We ran r2SCAN+rVV10 on a surface Mg atom (bonded to 5 O, and to N of the adsorbate; 1.1 Å below the adsorbate-free surface's top heavy atom; one of 3 alike) beside the adsorbed product of the step OH* + aniline → NHPh* + H2O on MgO(111) after surface hydroxylation, with 13.1 OH/nm² in bridging positions (1.09 nm⁻² coverage) (remark: the product may have lower forms) and found that its Mg-O bond length (min) is 2.00 Å, its max. Mg-O bond distance is 2.10 Å and its surface–adsorbate Mg–N bond length is 2.28 Å.